Simulation summary

- Al3As2Sb (space group Pmn21), (010) surface, 12.4 Å film: DFT (r2SCAN) ionization energy 5.3 eV
- trigonal Sn2As2Se5 (space group P-3m1), aluminum substitutional on tin (Al_Sn), 1 in 8: GAM theoretical widest gap near the Fermi level 0.378 eV, theoretical gap between filled and empty levels 0.000 eV
- cubic Rb3RhH6(110) surface (space group Fm-3m), 6.1 Å film: DFT (r2SCAN) surface energy 0.3 J/m2
- tetragonal Nb3Au2 (space group I4/mmm), gallium substitutional on gold (Ga_Au), 1 in 10: PET-MAD-S 1.6 (machine-learned potential) substitution energy 0.0 eV